Simulation summary

crystal; symmetry; case; functional; energy relative to the unstrained cell [meV/atom]; uniaxial stress, positive in tension [GPa]
Ge4STe3; Pm; -1% uniaxial strain along [001]; rev-vdW-DF2; 0.765; -0.867